r2SCAN on HSE06 geometries predicts that La on Hf's site next to interstitial H in HfSiO4 (I41/amd) (charge -1, spin 1/2, about C1 symmetry, nucleus: H with 2 Si at 1.87 to 2.05 Å, 4 O at 1.91 to 2.14 Å and 1 La at 2.62 Å, part of the defect and with the most spin) (remark: this charge is never the stable one) has a ¹H Fermi contact coupling of 1238 MHz, an electron–nuclear dipolar coupling A_dip of ¹H (A∥ = A_iso + 2A_dip) of 4.34 MHz and a N↑ − N↓ in the atom's Voronoi cell of 0.587 electrons.

DD-PBE0 on HSE06 geometries gives a pair made of H at an interstitial site and W replacing Hf (H_{i}–W_{Hf}) in monoclinic HfO2 (P21/c, monoclinic) (charge -1, spin 1, about C1 symmetry, nucleus: H with 1 W at 1.64 Å, part of the defect, 1.64 Å from the atom with the most spin) a ¹H Fermi contact coupling of -43.4 MHz, an electron–nuclear dipolar coupling A_dip of ¹H (A∥ = A_iso + 2A_dip) of 10.9 MHz and a N↑ − N↓ in the atom's Voronoi cell of 0.074 electrons.

PBEsol on HSE06 geometries predicts that In on Sn's site next to interstitial H in rutile SnO2 (P42/mnm) (charge +1, spin 1/2, about C1 symmetry, nucleus: H with 1 O at 0.98 Å, part of the defect, 3.47 Å from the atom with the most spin) has a ¹H Fermi contact coupling of 0.23 MHz, an electron–nuclear dipolar coupling A_dip of ¹H (A∥ = A_iso + 2A_dip) of 0.82 MHz and a N↑ − N↓ in the atom's Voronoi cell of 0.000 electrons.

r2SCAN on HSE06 geometries gives O on N's site next to interstitial H in BN (F-43m) (charge +1, spin 1/2, about C3v symmetry, nucleus: H with 1 O at 1.14 Å and 1 B at 1.22 Å, part of the defect and with the most spin) (remark: this charge is never the stable one) a ¹H Fermi contact coupling of 439 MHz, an electron–nuclear dipolar coupling A_dip of ¹H (A∥ = A_iso + 2A_dip) of 54.1 MHz and a N↑ − N↓ in the atom's Voronoi cell of 0.281 electrons.